DFT results

| Compound | Space group | Functional | Remark | E$_{form}$ [eV atom⁻¹] |
|---|---|---|---|---|
| intermetallic Sc$_4$Au$_6$CuAg | I4mm | r2SCAN meta-GGA | - | -0.7 |
| Y$_3$GeTe$_2$ | P-3m1 | r2SCAN meta-GGA | - | -1.5 |
| intermetallic TiTaWAl | P4mm | rSCAN | - | -0.3 |
| intermetallic Ti$_2$Al | I4/mmm | r2SCAN meta-GGA | - | -0.3 |
| indium gallium arsenide InGa$_3$As$_4$ | Pmm2 | r2SCAN+SOC | doubtful: it includes the strain energy of another functional's geometry | -0.4 |
| cesium rubidium bromide CsRbBr$_2$ | P4/mmm | PET-MAD-S 1.6+D3(BJ) (machine-learned potential) | - | -2.2 |
| intermetallic Pt$_3$Ni$_2$In | P4/mmm | PET-OMat-S (machine-learned potential) | - | -0.1 |
| intermetallic TaV$_3$Pt$_4$Al$_4$ | P-43m | BEEF-vdW | - | -0.5 |
| Sb2STeSe | P2/m | DFT-LDA | - | -0.2 |
| intermetallic Fe$_4$Al$_3$ | I4/mmm | DFT (PBEsol) | - | -0.2 |
| intermetallic BaSr$_2$Mg | P4/mmm | OFR2 | - | 0.0 |
| intermetallic Mn$_2$FeAl | P4/mmm | DFT (PBEsol) | - | -0.1 |